DFT results

a-InGaZnO4, In atom (with a share of the trapped electrons; neighbours O at 2.01, 2.17 and 2.22 Å; nearest metal In at 2.81 Å; 2.04 Å from the defect) at an O vacancy (charge 0; the missing O was bonded to 3 In and 1 Zn; nearest metals In at 1.5 Å, In at 2.0 Å, In at 2.4 Å, Zn at 2.5 Å and Zn at 3.1 Å) by LAK on r2SCAN geometries (remark: such values missed their lab check, which had only other elements; a learned potential made the glass) -> C_Q (e²qQ/h) of ¹¹⁵In -401 MHz, electric field gradient asymmetry parameter 0.28